{"compound": "Zn4RuY", "space_group": "F-43m, No. 216", "method": "rev-vdW-DF2", "electronic DOS in a window of about ±0.2 eV centered on the Fermi energy [states/eV per atom]": 0.607}